Calculated properties

orthorhombic Y-Rh-Ga compound YRhGa [#62] by DFT-r2SCAN -> density of states within about 0.4 eV of the Fermi level 0.574 states/eV per atom